Relaxed structures from a DFT study of Sn substituting for Ir at the Σ5 (310)[001] symmetric tilt grain boundary in CsCl-type IrAl

They can include metastable forms and reference structures, such as a clean host or a free molecule. Learned potentials proposed many of the starting structures, and made any amorphous part.

A periodic cell (Al78Ir77Sn), relaxed in r2SCAN with the first 24 atoms held:
156
Lattice="8.9808 0 0 0 9.4666 0 0 0 25.6128" pbc="T T T"
Al 1.497 4.186 0
Al 4.49 4.186 0
Al 7.484 4.186 0
Ir 0 9.082 0
Ir 2.994 9.082 0
Ir 5.987 9.082 0
Al 1.497 1.358 1.299
Al 4.49 1.358 1.299
Al 7.484 1.358 1.299
Ir 0 6.044 1.29
Ir 2.994 6.044 1.29
Ir 5.987 6.044 1.29
Al 1.497 7.976 1.957
Al 4.49 7.976 1.957
Al 7.484 7.976 1.957
Al 1.497 7.976 23.656
Al 4.49 7.976 23.656
Al 7.484 7.976 23.656
Al 1.497 1.358 24.313
Al 4.49 1.358 24.313
Al 7.484 1.358 24.313
Ir 0 6.044 24.323
Ir 2.994 6.044 24.323
Ir 5.987 6.044 24.323
Ir 0.002 3.256 2.092
Ir 2.995 3.256 2.087
Ir 5.989 3.256 2.087
Ir 0 0.384 3.075
Ir 2.992 0.388 3.077
Ir 5.989 0.388 3.076
Al 1.497 5.167 3.075
Al 4.491 5.168 3.073
Al 7.484 5.167 3.075
Al 1.496 2.348 3.988
Al 4.491 2.347 3.987
Al 7.485 2.348 3.987
Ir 0 7.076 4.038
Ir 2.99 7.077 4.026
Ir 5.99 7.077 4.027
Ir 0 4.224 4.993
Ir 2.992 4.225 4.979
Ir 5.988 4.225 4.98
Al 1.496 8.938 4.971
Al 4.49 8.938 4.966
Al 7.484 8.938 4.971
Ir -0.001 1.391 5.903
Ir 2.987 1.391 5.892
Ir 5.992 1.39 5.892
Al 1.496 6.138 5.895
Al 4.49 6.146 5.873
Al 7.483 6.138 5.894
Al 1.491 3.277 6.883
Al 4.49 3.276 6.865
Al 7.489 3.277 6.883
Ir 0 8.027 6.884
Ir 2.991 8.018 6.856
Ir 5.989 8.018 6.856
Al 1.491 0.48 7.802
Al 4.49 0.47 7.778
Al 7.49 0.48 7.802
Ir 3.011 5.2 7.777
Ir 5.968 5.2 7.778
Ir 8.98 5.197 7.805
Ir 2.995 2.34 8.743
Ir 5.984 2.34 8.743
Ir 0 2.378 8.845
Al 4.489 7.049 8.789
Al 1.496 7.079 8.797
Al 7.482 7.078 8.797
Al 1.579 4.327 9.627
Al 7.399 4.327 9.628
Ir 3.013 8.993 9.645
Ir 5.967 8.993 9.644
Al 4.489 4.258 9.738
Ir -0.001 9.044 9.706
Ir 8.976 6.12 10.719
Al 1.637 1.312 10.785
Al 7.343 1.313 10.785
Ir 2.991 6.189 10.753
Ir 5.983 6.189 10.754
Al 4.49 1.451 10.861
Ir 2.927 3.374 11.492
Ir 6.049 3.373 11.491
Al 1.511 8.112 11.514
Al 7.469 8.112 11.515
Al 4.49 8.161 11.521
Sn -0.001 3.367 11.66
Ir 0.004 0.375 12.826
Al 4.493 5.282 12.838
Ir 2.998 0.478 12.908
Ir 5.99 0.477 12.908
Al 1.573 5.454 12.923
Al 7.413 5.455 12.922
Ir 2.972 3.478 14.099
Ir 6.014 3.478 14.098
Al 1.517 8.172 14.138
Al 4.493 8.173 14.135
Al 7.471 8.172 14.138
Ir 0.002 3.481 14.179
Al 1.496 1.52 14.8
Al 7.49 1.519 14.8
Al 4.493 1.551 14.805
Ir 0.003 6.277 14.941
Ir 3.007 6.265 14.949
Ir 5.98 6.265 14.948
Al 4.493 4.325 15.902
Al 1.515 4.352 15.938
Al 7.471 4.351 15.938
Ir 0.003 9.11 15.926
Ir 2.998 9.107 15.944
Ir 5.988 9.106 15.944
Al 1.5 7.15 16.843
Al 7.485 7.151 16.843
Ir 0.003 2.413 16.88
Ir 2.997 2.419 16.875
Ir 5.989 2.419 16.874
Al 4.493 7.154 16.853
Al 1.499 0.544 17.819
Al 4.493 0.546 17.822
Al 7.486 0.544 17.818
Ir 0.002 5.259 17.828
Ir 3 5.259 17.828
Ir 5.985 5.259 17.828
Al 1.499 3.339 18.743
Al 4.492 3.338 18.743
Al 7.486 3.339 18.743
Ir 0.002 8.088 18.742
Ir 2.994 8.088 18.745
Ir 5.99 8.088 18.745
Ir 0.001 1.437 19.728
Ir 2.994 1.437 19.727
Ir 5.989 1.438 19.727
Al 1.499 6.183 19.717
Al 4.492 6.184 19.721
Al 7.484 6.183 19.717
Ir 0.001 4.264 20.634
Ir 2.994 4.263 20.634
Ir 5.988 4.263 20.634
Al 1.497 8.979 20.646
Al 4.492 8.979 20.646
Al 7.485 8.979 20.647
Al 1.497 2.378 21.629
Al 4.492 2.377 21.629
Al 7.485 2.377 21.629
Ir 0.001 7.106 21.578
Ir 2.994 7.106 21.578
Ir 5.989 7.106 21.579
Ir 0 0.405 22.538
Ir 2.993 0.404 22.538
Ir 5.987 0.404 22.539
Al 1.498 5.187 22.536
Al 4.491 5.187 22.535
Al 7.484 5.187 22.536
Ir 0 3.266 23.529
Ir 2.994 3.265 23.529
Ir 5.987 3.265 23.529

A periodic cell (Al78Ir77Sn), relaxed in r2SCAN with the first 24 atoms held:
156
Lattice="8.9808 0 0 0 9.4666 0 0 0 25.6128" pbc="T T T"
Al 1.497 4.186 0
Al 4.49 4.186 0
Al 7.484 4.186 0
Ir 0 9.082 0
Ir 2.994 9.082 0
Ir 5.987 9.082 0
Al 1.497 1.358 1.299
Al 4.49 1.358 1.299
Al 7.484 1.358 1.299
Ir 0 6.044 1.29
Ir 2.994 6.044 1.29
Ir 5.987 6.044 1.29
Al 1.497 7.976 1.957
Al 4.49 7.976 1.957
Al 7.484 7.976 1.957
Al 1.497 7.976 23.656
Al 4.49 7.976 23.656
Al 7.484 7.976 23.656
Al 1.497 1.358 24.313
Al 4.49 1.358 24.313
Al 7.484 1.358 24.313
Ir 0 6.044 24.323
Ir 2.994 6.044 24.323
Ir 5.987 6.044 24.323
Ir 0.002 3.26 2.079
Ir 2.995 3.26 2.08
Ir 5.989 3.26 2.08
Ir 0 0.394 3.068
Ir 2.994 0.391 3.067
Ir 5.988 0.391 3.066
Al 1.496 5.178 3.069
Al 4.491 5.178 3.069
Al 7.485 5.178 3.068
Al 1.497 2.362 3.975
Al 4.491 2.361 3.974
Al 7.485 2.362 3.975
Ir 0 7.088 4.024
Ir 2.994 7.089 4.03
Ir 5.987 7.089 4.03
Ir 0 4.246 4.97
Ir 2.993 4.247 4.965
Ir 5.988 4.247 4.965
Al 1.495 8.951 4.96
Al 4.491 8.952 4.962
Al 7.486 8.952 4.96
Ir 0 1.413 5.87
Ir 2.994 1.41 5.867
Ir 5.987 1.41 5.867
Al 1.496 6.157 5.892
Al 4.491 6.159 5.892
Al 7.485 6.157 5.892
Al 1.501 3.318 6.846
Al 4.491 3.324 6.831
Al 7.48 3.318 6.846
Ir 0 8.041 6.848
Ir 2.994 8.049 6.864
Ir 5.988 8.048 6.864
Al 1.493 0.497 7.768
Al 4.491 0.502 7.768
Al 7.489 0.497 7.768
Ir 0 5.224 7.794
Ir 2.994 5.223 7.785
Ir 5.988 5.223 7.785
Ir 0.001 2.393 8.692
Ir 3.01 2.39 8.691
Ir 5.972 2.39 8.691
Al 1.487 7.102 8.788
Al 4.49 7.092 8.777
Al 7.495 7.101 8.788
Al 1.503 4.327 9.704
Al 4.491 4.284 9.71
Al 7.478 4.327 9.704
Ir 0 9.064 9.654
Ir 3.009 9.061 9.656
Ir 5.973 9.061 9.655
Al 1.573 1.517 10.596
Al 7.409 1.517 10.596
Ir 3.011 6.201 10.694
Ir 5.968 6.202 10.694
Al 4.492 1.477 10.83
Ir -0.001 6.262 10.77
Ir 0 3.392 11.437
Ir 2.991 3.399 11.501
Ir 5.992 3.4 11.501
Al 1.549 8.121 11.467
Al 4.492 8.148 11.502
Al 7.432 8.123 11.467
Ir 2.862 0.434 12.806
Ir 6.124 0.436 12.812
Sn 0.001 1.061 12.808
Al 1.468 5.221 12.807
Al 7.516 5.221 12.808
Al 4.492 5.277 12.808
Ir 2.991 3.405 14.115
Ir 5.992 3.405 14.114
Al 1.549 8.123 14.149
Al 4.492 8.15 14.113
Al 7.435 8.123 14.149
Ir 0.001 3.395 14.178
Al 4.492 1.48 14.782
Ir 0.001 6.264 14.846
Ir 3.013 6.205 14.922
Ir 5.97 6.205 14.921
Al 1.575 1.52 15.018
Al 7.408 1.521 15.018
Al 1.503 4.33 15.912
Al 4.492 4.288 15.906
Al 7.48 4.33 15.912
Ir 0.002 9.068 15.96
Ir 3.01 9.065 15.958
Ir 5.974 9.065 15.958
Al 1.488 7.104 16.827
Al 4.491 7.094 16.837
Al 7.495 7.104 16.826
Ir 0.001 2.395 16.922
Ir 3.011 2.394 16.923
Ir 5.972 2.394 16.923
Al 1.494 0.5 17.846
Al 4.492 0.505 17.846
Al 7.489 0.5 17.846
Ir 0.001 5.226 17.821
Ir 2.994 5.226 17.83
Ir 5.989 5.226 17.83
Ir 2.994 8.051 18.749
Ir 5.988 8.051 18.749
Al 1.502 3.32 18.768
Al 4.491 3.326 18.783
Al 7.481 3.32 18.768
Ir 0.001 8.043 18.766
Ir 0.001 1.414 19.743
Ir 2.994 1.411 19.746
Ir 5.988 1.411 19.746
Al 1.496 6.159 19.722
Al 4.491 6.16 19.721
Al 7.486 6.159 19.722
Ir 0 4.247 20.644
Ir 2.993 4.248 20.649
Ir 5.989 4.248 20.649
Al 1.495 8.952 20.653
Al 4.491 8.953 20.65
Al 7.486 8.952 20.653
Al 1.497 2.363 21.638
Al 4.491 2.362 21.639
Al 7.485 2.363 21.639
Ir 0 7.088 21.59
Ir 2.994 7.089 21.583
Ir 5.987 7.089 21.583
Ir 0 0.394 22.545
Ir 2.993 0.391 22.546
Ir 5.987 0.391 22.546
Al 1.496 5.179 22.545
Al 4.491 5.179 22.544
Al 7.485 5.179 22.545
Ir 0.001 3.26 23.534
Ir 2.994 3.26 23.533
Ir 5.988 3.26 23.533

A periodic cell (Al78Ir77Sn), relaxed in r2SCAN with the first 24 atoms held:
156
Lattice="8.9808 0 0 0 9.4666 0 0 0 25.6128" pbc="T T T"
Al 1.497 4.186 0
Al 4.49 4.186 0
Al 7.484 4.186 0
Ir 0 9.082 0
Ir 2.994 9.082 0
Ir 5.987 9.082 0
Al 1.497 1.358 1.299
Al 4.49 1.358 1.299
Al 7.484 1.358 1.299
Ir 0 6.044 1.29
Ir 2.994 6.044 1.29
Ir 5.987 6.044 1.29
Al 1.497 7.976 1.957
Al 4.49 7.976 1.957
Al 7.484 7.976 1.957
Al 1.497 7.976 23.656
Al 4.49 7.976 23.656
Al 7.484 7.976 23.656
Al 1.497 1.358 24.313
Al 4.49 1.358 24.313
Al 7.484 1.358 24.313
Ir 0 6.044 24.323
Ir 2.994 6.044 24.323
Ir 5.987 6.044 24.323
Ir 0.002 3.265 2.084
Ir 2.995 3.266 2.09
Ir 5.991 3.266 2.089
Ir 0 0.403 3.075
Ir 2.992 0.404 3.07
Ir 5.989 0.404 3.07
Al 1.497 5.185 3.079
Al 4.491 5.185 3.08
Al 7.485 5.185 3.079
Al 1.496 2.375 3.986
Al 4.492 2.376 3.987
Al 7.486 2.375 3.986
Ir 0 7.1 4.041
Ir 2.991 7.098 4.025
Ir 5.99 7.098 4.024
Al 4.491 8.974 4.946
Ir 0.001 4.261 4.996
Ir 2.992 4.262 4.992
Ir 5.99 4.261 4.992
Al 1.497 8.973 4.963
Al 7.485 8.973 4.963
Ir 0 1.434 5.894
Ir 2.991 1.433 5.881
Ir 5.991 1.433 5.881
Al 1.494 6.171 5.905
Al 4.491 6.173 5.892
Al 7.487 6.172 5.905
Ir 3.001 8.068 6.831
Ir 5.981 8.068 6.831
Al 1.498 3.334 6.885
Al 4.491 3.329 6.879
Al 7.483 3.334 6.885
Ir 0.001 8.082 6.875
Al 1.489 0.536 7.796
Al 4.491 0.523 7.75
Al 7.493 0.535 7.796
Ir 3.002 5.251 7.813
Ir 5.979 5.25 7.813
Ir 0 5.283 7.859
Ir 3.01 2.386 8.742
Ir 5.972 2.386 8.742
Al 1.544 7.184 8.732
Al 7.437 7.183 8.733
Ir 0 2.419 8.75
Al 4.491 7.126 8.805
Ir 3.015 9.095 9.62
Ir 5.967 9.095 9.62
Al 1.568 4.243 9.666
Al 7.414 4.243 9.667
Al 4.491 4.34 9.742
Ir 0.001 9.089 9.719
Ir 2.93 6.277 10.71
Ir 6.05 6.277 10.713
Al 1.497 1.524 10.87
Al 4.491 1.474 10.887
Al 7.486 1.524 10.871
Sn 0 6.225 10.93
Ir 3 3.436 11.521
Ir 5.982 3.435 11.521
Ir 0.001 3.517 11.487
Al 4.491 8.204 11.507
Al 1.684 8.371 11.539
Al 7.299 8.371 11.539
Al 4.492 5.279 12.831
Ir 0.002 0.365 12.905
Ir 3.018 0.513 13.003
Ir 5.968 0.514 13.003
Al 1.631 5.14 13.005
Al 7.353 5.139 13.005
Ir 0.002 3.366 14.121
Al 1.51 8.075 14.111
Al 4.492 8.108 14.114
Al 7.474 8.075 14.112
Ir 3.021 3.36 14.157
Ir 5.964 3.36 14.157
Al 1.487 1.461 14.848
Al 7.498 1.461 14.849
Al 4.492 1.453 14.918
Ir 0.002 6.165 14.897
Ir 3.013 6.187 14.948
Ir 5.971 6.187 14.948
Al 1.503 4.26 15.912
Al 4.492 4.269 15.94
Al 7.481 4.26 15.913
Ir 0.002 9.025 15.924
Ir 2.991 9.024 15.947
Ir 5.993 9.024 15.947
Al 1.496 7.075 16.829
Al 7.488 7.075 16.829
Ir 0.002 2.352 16.891
Ir 2.992 2.352 16.91
Ir 5.991 2.352 16.91
Al 4.492 7.087 16.853
Al 1.496 0.48 17.822
Al 4.492 0.48 17.83
Al 7.487 0.48 17.822
Ir 0.001 5.202 17.812
Ir 2.992 5.2 17.832
Ir 5.992 5.2 17.833
Ir 0.001 8.035 18.735
Ir 2.991 8.035 18.743
Ir 5.991 8.035 18.743
Al 1.496 3.292 18.757
Al 4.491 3.291 18.761
Al 7.487 3.292 18.757
Ir 0.001 1.393 19.732
Ir 2.993 1.392 19.738
Ir 5.99 1.392 19.738
Al 1.497 6.142 19.716
Al 4.491 6.142 19.719
Al 7.486 6.142 19.716
Ir 0 4.233 20.634
Ir 2.993 4.231 20.641
Ir 5.988 4.231 20.641
Al 1.497 8.942 20.647
Al 4.491 8.941 20.648
Al 7.485 8.942 20.647
Al 1.497 2.352 21.631
Al 4.491 2.351 21.632
Al 7.484 2.352 21.631
Ir 0 7.08 21.575
Ir 2.993 7.08 21.576
Ir 5.988 7.08 21.577
Ir 0 0.386 22.541
Ir 2.993 0.385 22.543
Ir 5.987 0.385 22.543
Al 1.498 5.172 22.541
Al 4.49 5.173 22.541
Al 7.484 5.172 22.541
Ir 0 3.257 23.527
Ir 2.993 3.257 23.528
Ir 5.987 3.257 23.528

A periodic cell (Al78Ir77Sn), relaxed in r2SCAN with the first 24 atoms held:
156
Lattice="8.9808 0 0 0 9.4666 0 0 0 25.6128" pbc="T T T"
Al 1.497 4.186 0
Al 4.49 4.186 0
Al 7.484 4.186 0
Ir 0 9.082 0
Ir 2.994 9.082 0
Ir 5.987 9.082 0
Al 1.497 1.358 1.299
Al 4.49 1.358 1.299
Al 7.484 1.358 1.299
Ir 0 6.044 1.29
Ir 2.994 6.044 1.29
Ir 5.987 6.044 1.29
Al 1.497 7.976 1.957
Al 4.49 7.976 1.957
Al 7.484 7.976 1.957
Al 1.497 7.976 23.656
Al 4.49 7.976 23.656
Al 7.484 7.976 23.656
Al 1.497 1.358 24.313
Al 4.49 1.358 24.313
Al 7.484 1.358 24.313
Ir 0 6.044 24.323
Ir 2.994 6.044 24.323
Ir 5.987 6.044 24.323
Ir 0.002 3.262 2.087
Ir 2.993 3.263 2.08
Ir 5.991 3.263 2.079
Ir 0 0.395 3.079
Ir 2.994 0.393 3.073
Ir 5.987 0.393 3.073
Al 1.497 5.177 3.08
Al 4.491 5.178 3.078
Al 7.485 5.177 3.08
Al 1.497 2.367 3.981
Al 4.491 2.377 3.961
Al 7.485 2.367 3.981
Ir 0 7.09 4.046
Ir 2.992 7.088 4.042
Ir 5.989 7.088 4.042
Ir 0 4.246 4.991
Ir 2.994 4.244 4.984
Ir 5.988 4.244 4.984
Al 4.49 8.948 4.967
Al 1.495 8.952 4.971
Al 7.486 8.952 4.971
Ir 0 1.419 5.884
Ir 3.016 1.423 5.864
Ir 5.965 1.422 5.864
Al 1.492 6.16 5.909
Al 4.49 6.152 5.901
Al 7.489 6.16 5.909
Al 1.495 3.311 6.889
Al 4.491 3.294 6.886
Al 7.486 3.311 6.889
Ir 3 8.049 6.884
Ir 5.981 8.049 6.885
Ir 0 8.081 6.933
Al 1.595 0.561 7.692
Al 7.386 0.561 7.692
Al 4.491 0.504 7.837
Ir 0 5.221 7.81
Ir 3.005 5.204 7.798
Ir 5.976 5.204 7.798
Ir 0 2.334 8.752
Ir 2.994 2.381 8.774
Ir 5.986 2.381 8.774
Al 1.555 7.021 8.778
Al 7.425 7.021 8.779
Al 4.49 7.128 8.814
Al 1.491 4.286 9.731
Al 4.491 4.316 9.709
Al 7.49 4.286 9.731
Ir 2.936 9.081 9.719
Ir 6.043 9.081 9.72
Sn 0 9.157 9.668
Ir 2.995 6.238 10.722
Ir 5.983 6.239 10.723
Ir 8.98 6.223 10.719
Al 4.491 1.496 10.884
Al 1.599 1.549 11.022
Al 7.383 1.55 11.022
Ir 0.001 3.405 11.514
Ir 3.024 3.486 11.534
Ir 5.957 3.486 11.533
Al 4.49 8.165 11.506
Al 1.544 8.083 11.613
Al 7.439 8.082 11.613
Al 1.481 5.265 12.833
Al 4.492 5.303 12.85
Al 7.503 5.264 12.833
Ir 0.003 0.415 12.919
Ir 3.006 0.396 12.905
Ir 5.982 0.395 12.907
Ir 0.001 3.413 14.122
Ir 2.996 3.421 14.124
Ir 5.988 3.42 14.124
Al 4.492 8.098 14.136
Al 1.484 8.118 14.174
Al 7.5 8.118 14.174
Al 1.502 1.494 14.822
Al 4.492 1.494 14.818
Al 7.483 1.494 14.822
Ir 0.001 6.199 14.929
Ir 2.993 6.203 14.925
Ir 5.989 6.203 14.924
Al 1.497 4.286 15.914
Al 4.492 4.287 15.913
Al 7.486 4.286 15.914
Ir 2.999 9.066 15.934
Ir 5.984 9.065 15.934
Ir 0.002 9.068 15.955
Al 1.496 7.1 16.836
Al 4.491 7.098 16.828
Al 7.486 7.1 16.836
Ir 0.001 2.379 16.889
Ir 2.994 2.376 16.886
Ir 5.989 2.375 16.886
Al 1.5 0.508 17.826
Al 4.492 0.508 17.823
Al 7.483 0.508 17.826
Ir 0.001 5.22 17.824
Ir 2.994 5.22 17.822
Ir 5.989 5.22 17.821
Al 1.498 3.309 18.748
Al 4.491 3.309 18.747
Al 7.484 3.309 18.748
Ir 0.001 8.053 18.74
Ir 2.995 8.054 18.734
Ir 5.987 8.054 18.733
Ir 0.001 1.41 19.732
Ir 2.994 1.409 19.732
Ir 5.987 1.409 19.732
Al 1.497 6.156 19.714
Al 4.491 6.156 19.712
Al 7.485 6.156 19.714
Ir 0 4.242 20.636
Ir 2.994 4.243 20.635
Ir 5.987 4.243 20.635
Al 1.497 8.954 20.644
Al 4.491 8.954 20.644
Al 7.484 8.954 20.645
Al 1.497 2.361 21.63
Al 4.491 2.362 21.63
Al 7.484 2.361 21.63
Ir 0 7.089 21.576
Ir 2.994 7.088 21.574
Ir 5.987 7.088 21.574
Ir 0 0.393 22.54
Ir 2.994 0.391 22.54
Ir 5.987 0.391 22.54
Al 1.497 5.177 22.537
Al 4.491 5.177 22.537
Al 7.484 5.177 22.537
Ir 0.001 3.26 23.53
Ir 2.994 3.26 23.528
Ir 5.988 3.26 23.528

A slab (Al78Ir77Sn), relaxed in r2SCAN with the first 24 atoms held:
156
Lattice="8.9808 0 0 0 9.4666 0 0 0 38.58" pbc="T T F"
Al 1.499 7.913 16.852
Al 4.492 7.913 16.852
Al 7.486 7.913 16.852
Al 1.499 1.309 17.515
Al 4.492 1.309 17.515
Al 7.486 1.309 17.515
Ir 0.002 5.98 17.542
Ir 2.995 5.98 17.542
Ir 5.989 5.98 17.542
Al 1.499 4.112 18.808
Al 4.492 4.112 18.808
Al 7.486 4.112 18.808
Ir 0.002 9.014 18.815
Ir 2.995 9.014 18.815
Ir 5.989 9.014 18.815
Al 1.499 1.297 20.113
Al 4.492 1.297 20.113
Al 7.486 1.297 20.113
Ir 0.002 5.979 20.097
Ir 2.995 5.979 20.097
Ir 5.989 5.979 20.097
Al 1.499 7.908 20.777
Al 4.492 7.908 20.777
Al 7.486 7.908 20.777
Al 1.483 4.966 6.522
Al 4.513 4.968 6.52
Al 7.488 5.119 6.473
Ir 6.038 3.251 7.356
Ir 8.938 3.251 7.357
Al 7.486 1.255 8.027
Al 1.451 1.387 8.102
Al 4.545 1.387 8.102
Ir 2.998 6.045 8.128
Ir 0.011 6.141 8.205
Ir 5.983 6.141 8.204
Al 1.524 4.212 9.071
Al 4.471 4.211 9.071
Al 7.488 4.29 9.139
Ir 0.006 8.993 9.124
Ir 5.985 8.994 9.126
Ir 2.998 9.097 9.091
Al 1.538 7.131 9.938
Al 4.456 7.131 9.937
Al 7.487 7.115 9.979
Ir 5.997 2.347 10.103
Ir 8.978 2.347 10.104
Ir 2.997 2.378 10.068
Al 1.5 0.424 10.942
Al 4.493 0.425 10.944
Al 7.487 0.415 10.936
Ir 0.015 5.193 11.024
Ir 2.997 5.197 11.002
Ir 5.979 5.193 11.025
Al 1.502 3.27 11.93
Al 4.491 3.27 11.931
Al 7.487 3.281 11.939
Ir 2.996 7.994 11.946
Ir 0.008 7.992 11.96
Ir 5.985 7.992 11.961
Ir 2.996 1.343 12.917
Ir 0.003 1.351 12.908
Ir 5.99 1.352 12.908
Al 1.504 6.11 12.894
Al 4.488 6.11 12.894
Al 7.487 6.109 12.894
Ir 0.004 4.195 13.835
Ir 2.996 4.193 13.825
Ir 5.988 4.195 13.835
Al 1.5 8.908 13.83
Al 4.492 8.907 13.83
Al 7.486 8.906 13.825
Al 1.499 2.299 14.803
Al 4.493 2.299 14.803
Al 7.487 2.302 14.802
Ir 0.003 7.036 14.792
Ir 2.996 7.036 14.789
Ir 5.989 7.036 14.792
Ir 0.002 0.338 15.743
Ir 5.989 0.339 15.743
Al 1.5 5.126 15.732
Al 4.492 5.126 15.732
Al 7.486 5.126 15.733
Ir 2.996 0.332 15.753
Ir 0.004 3.209 16.716
Ir 2.996 3.208 16.714
Ir 5.989 3.209 16.716
Ir 0.002 3.202 20.905
Ir 2.995 3.203 20.906
Ir 5.989 3.202 20.904
Ir 0.002 0.331 21.89
Ir 2.995 0.331 21.892
Ir 5.989 0.332 21.891
Al 1.498 5.12 21.896
Al 4.492 5.121 21.896
Al 7.486 5.121 21.896
Al 1.499 2.296 22.812
Al 4.491 2.296 22.811
Al 7.487 2.296 22.811
Ir 0.002 7.03 22.856
Ir 2.995 7.029 22.856
Ir 5.989 7.03 22.854
Ir 0.003 4.186 23.796
Ir 2.995 4.186 23.796
Ir 5.989 4.184 23.791
Al 1.499 8.893 23.807
Al 4.491 8.893 23.806
Al 7.486 8.893 23.806
Ir 0.003 1.348 24.715
Ir 2.995 1.348 24.716
Ir 5.989 1.349 24.711
Al 1.498 6.099 24.737
Al 4.494 6.099 24.734
Al 7.485 6.1 24.734
Al 1.499 3.262 25.687
Al 4.491 3.263 25.684
Al 7.488 3.263 25.683
Ir 0.003 7.984 25.705
Ir 2.994 7.984 25.705
Ir 5.989 7.985 25.701
Al 4.494 0.425 26.648
Al 7.485 0.425 26.647
Ir 2.998 5.158 26.62
Ir 5.989 5.15 26.61
Ir 8.98 5.159 26.621
Al 1.499 0.424 26.654
Ir 5.99 2.347 27.538
Ir 2.999 2.342 27.557
Ir 8.98 2.343 27.556
Al 1.5 7.037 27.665
Al 4.504 7.045 27.652
Al 7.475 7.046 27.652
Ir 0.001 8.962 28.499
Ir 2.999 8.961 28.5
Ir 5.99 8.97 28.496
Al 1.5 4.27 28.565
Al 4.485 4.295 28.602
Al 7.495 4.295 28.603
Al 1.5 1.44 29.479
Al 4.51 1.417 29.464
Al 7.47 1.417 29.463
Ir 0.009 6.171 29.519
Ir 2.991 6.17 29.519
Ir 5.99 6.175 29.48
Ir 2.995 3.348 30.428
Ir 5.99 3.315 30.37
Ir 0.005 3.35 30.428
Al 1.5 8.025 30.533
Al 4.498 7.936 30.572
Al 7.48 7.937 30.571
Ir 3.021 0.448 31.241
Ir 5.99 0.418 31.246
Ir 8.958 0.449 31.241
Sn 1.502 5.29 31.759
Al 1.499 2.17 32.118
Al 4.525 2.25 32.101
Al 7.456 2.25 32.1
